Calculated properties

- clean (100) surface of TiN, full inhibitor layer of ethanol (bound by EtOH → C2H5O* + ½ H2), A = 1.78 nm², θ = 6.7 molecules nm⁻²: rev-vdW-DF2//r²SCAN+rVV10 (remark: r2SCAN+rVV10 missed its lab check on layers' densities and losses) average reaction energy per molecule -1.30 eV, ΔE$_{r}$ of re-attaching the weakest-held molecule -1.17 eV
- amorphous SiO2 with 4.1 OH per nm², full inhibitor layer of butyl(dimethylamino)dimethylsilane (bound by SiMe2(nBu)(NMe2) + H* → SiC6H15* + C2H7N), 1.45 nm² cell, 2.1 molecules per nm²: rev-vdW-DF2//r²SCAN+rVV10 (remark: r2SCAN+rVV10 missed its lab check on layers' densities and losses; one patch of a glass that a learned potential made; the slab has a lower form) average reaction energy per molecule -1.12 eV, ΔE$_{r}$ of re-attaching the weakest-held molecule -1.24 eV
- bare Cu(111), full inhibitor layer of ethanethiol (bound by EtSH → C2H5S* + ½ H2), 1.48 nm² cell, 6.1 molecules per nm²: RPBE//r²SCAN+rVV10 (remark: r2SCAN+rVV10 missed its lab check on layers' densities and losses) average reaction energy per molecule -0.12 eV, ΔE$_{r}$ of re-attaching the weakest-held molecule 0.12 eV
- amorphous Si3N4 with 4.3 NH2 and 4.3 NH per nm², full inhibitor layer of trichloro(propyl)silane (bound by Si(nPr)Cl3 + H* → SiC3H7Cl2* + HCl), 1.16 nm² cell, 2.6 molecules per nm²: r²SCAN+rVV10 (remark: this method missed its lab check on layers' densities and losses; one patch of a glass that a learned potential made; sensitive to the site; the slab has a lower form) average reaction energy per molecule -0.23 eV, ΔE$_{r}$ of re-attaching the weakest-held molecule -0.04 eV